First-principles data

When Y2IrCu3 in R-3m, rhombohedral is calculated with r2SCAN, the computed bandgap energy is 0.0 eV.